Crystal	System	Method	Remark	σ_MT(E = 100 eV) [Å²]	σ_MT(E = 300 eV) [Å²]	σ_MT(E = 1000 eV) [Å²]	σ_MT(E = 3000 eV) [Å²]
free pair of neutral iron and nickel atoms	energies in the center-of-mass system, classical scattering by the repulsive branch of the lowest state identified	scalar-relativistic r²SCAN	not checked against measurements	3.08	1.92	1.05	0.558
an isolated pair of neutral Hf and W atoms	lowest electronic state found, classical scattering by the repulsive part of the potential, by centre-of-mass energy	scalar-relativistic PBE0	not checked against measurements	4.93	3.39	2.08	1.24
an isolated pair of neutral C and Hf atoms	lowest electronic state found, classical scattering by the repulsive part of the potential, by centre-of-mass energy	scalar-relativistic LDA	not checked against measurements	2.52	1.54	0.771	0.362
free pair of neutral helium and strontium atoms	energies in the center-of-mass system, classical scattering by the repulsive branch of the lowest state identified	scalar-relativistic PBE0	not checked against measurements	1.70	0.810	0.299	0.103